Calculated properties

When ruthenium in an interstitial position (Ru_i) in rhombohedral barium titanium oxide is calculated with r2SCAN, the Bader charge of the Ru atom (defect charge +6) is 1.91 e, the Bader charge of the Ru atom (defect charge +5) is 1.79 e, the Bader charge of the Ru atom (defect charge +4) is 1.59 e, the Bader charge of the Ru atom (defect charge +3) is 1.36 e, the Bader charge of the Ru atom (defect charge +2) is 1.04 e and the Bader charge of the Ru atom (defect charge +1) is 0.74 e.